Computed values

HZO (No. 7), Ta_Hf–Al_Hf complex, polar orthorhombic phase, Hf and Zr in alternate (001) planes, charge +1, spin 1/2, about C1 symmetry, nucleus: Hf with 7 O at 2.05 to 2.27 Å, 3.72 Å from the atom with the most spin
functional: DD-PBE0 on HSE06 geometries
remark: the isotropic part lacks core polarization
isotropic hyperfine coupling constant of ¹⁷⁷Hf: -5.46 MHz
¹⁷⁷Hf dipolar HFC A_dip (A∥ = A_iso + 2A_dip): 0.19 MHz